Computed values

Within DFT-PBEsol, Zn2TaNb3N8 (R-3m) (remark: doubtful: the cell and its end members may not have kept one structure) is found to have a mixing enthalpy with respect to Fd-3m ZnTa2N4 and Fd-3m ZnNb2N4 of 0.639 meV/atom.